## cubic Sc$_{4}$Si$_{3}$ (I-43d, cubic), arsenic atom occupying a silicon lattice site, 1 out of 12
DFT (PBEsol) results
substitution energy E$_{sub}$: -1.27 eV

## orthorhombic RhCuSiS$_{4}$ (Imma, orthorhombic), iridium atom occupying a rhodium lattice site, 1 out of 4
BLYP results
remark: doubtful: it includes the strain energy of another functional's geometry
substitution energy E$_{sub}$: 0.28 eV

## monoclinic SnPb$_{4}$S$_{4}$Se (C2, monoclinic), antimony atom occupying a tin lattice site, 1 out of 5
PET-OMAD-S (machine-learned potential) results
substitution energy E$_{sub}$: 0.76 eV

## pyrite-type MgSe$_{2}$, iodine atom occupying a selenium lattice site, 1 out of 16
PBEsol+D3 results
remark: doubtful: it includes the strain energy of another functional's geometry
substitution energy E$_{sub}$: 0.57 eV